Task: estimate the DD-PBE0 result for vacant O site in amorphous Ga–Sn oxide (Ga:Sn = 1:1) (n = 12 electron-trap sites, EF = E_CBM) (remark: a learned potential made the glass; not checked against measurements).
Answer: proportion of sites with a stable charge of 0 75 % and proportion of sites with a stable charge of +2 25 %